Simulation summary

Compound; Case; Method; Remark; Net s spin on the atom (in its PAW sphere) [electrons]; Net p spin on the atom (in its PAW sphere) [electrons]; Net d spin on the atom (in its PAW sphere) [electrons]
amorphous InGaZnO4 (cooled at 270 K/ps); "In atom (neighbours O at 2.06, 2.15, 2.19, 2.20, 2.21 and 2.37 Å; nearest metal Ga at 3.09 Å; 3.48 Å from the defect) at interstitial H (charge 0; as H on metal; nearest metals Zn at 1.7 Å, Ga at 2.4 Å, Zn at 2.5 Å, Ga at 2.8 Å and In at 3.0 Å)"; LAK on r2SCAN geometries; "a learned potential made the glass; the structure isn't a minimum in HSE06; this form is never the stable one in HSE06"; -0.002; -0.002; 0.001